Calculated properties

vdW-DF3-opt2 gives Ru2TaMg (Fm-3m) a calculated band gap of 0.0 eV.
evGW0@r²SCAN gives Ca3Cu2Cd2P4 (P-3m1) a calculated band gap of 1.0 eV.
LDA gives Ti2TaS2Se4 (Cm) a calculated band gap of 0.0 eV.
HSE06 gives PbAgSeF (P4/nmm) (ε_biax = +1% in the (001) plane) a calculated band gap of 2.0 eV.